First-principles data

Crystal  Space group  System  Theory  Result
2H-silicon carbide  P6_3mc, #186  +2.25% shear deformation between [0001] and [11-20]  PBEsol  mean distance to the nearest neighbour 1.877 Å; shortest distance from Si to its first shell of neighbours 1.877 Å; longest distance from Si to its first shell of neighbours 1.896 Å
NbHfN  P3m1, #156  with the lattice vectors of HfMoN  PBEsol  mean distance to the nearest neighbour 2.165 Å; mean distance from the Nb site to its 3 nearest neighbours 2.158 Å
cubic lithium sulfide  -  +4.5% shear deformation between [110] and [001]  PBEsol  mean distance to the nearest neighbour 2.412 Å; shortest distance from Li to its first shell of neighbours 2.412 Å; longest distance from Li to its first shell of neighbours 2.490 Å
rock-salt magnesium selenide  -  +5.4% shear deformation between [110] and [001]  PBEsol  mean distance to the nearest neighbour 2.725 Å; shortest distance from Se to its first shell of neighbours 2.725 Å; longest distance from Se to its first shell of neighbours 2.726 Å
CuRh  P3m1, #156  with the lattice vectors of AlCu  PBEsol  mean distance to the nearest neighbour 2.574 Å; mean distance from the Rh site to its 12 nearest neighbours 2.690 Å
AlMo3  Pm-3m, #221  with the lattice vectors of Mo3Ni  PBEsol  mean distance to the nearest neighbour 2.707 Å; mean distance from the Al site to its 12 nearest neighbours 2.707 Å
antifluorite magnesium silicide  -  uniaxial [001] strain of +3%, laterally clamped  PBEsol  mean distance to the nearest neighbour 2.765 Å; shortest distance from Mg to its first shell of neighbours 2.765 Å; longest distance from Mg to its first shell of neighbours 2.765 Å
ZnBeS2  P3m1, #156  uniaxial [0001] strain of +3%, laterally clamped  PBEsol  mean distance to the nearest neighbour 2.185 Å; shortest distance from Be to its first shell of neighbours 2.131 Å; longest distance from Be to its first shell of neighbours 2.188 Å